Ga2Ca3Ge4O14 (space group C2) was studied in DFT-r2SCAN, where its conduction-band density-of-states effective mass equals 0.39 m_0, its effective density of states in the conduction band at 300 K equals 6.1e+18 cm^-3, its energy difference between the first and second conduction bands equals 2.40 eV, its hole effective mass mh* equals 9.4 m_0, its mdh* equals 11 m_0 and its hole effective density of states (Nv) at 300 K equals 9.4e+20 cm^-3.